Simulation summary

GaAlY in No. 187 was studied in PET-OMat-S (machine-learned potential), where its volume per atom equals 20.8 Å^3/atom.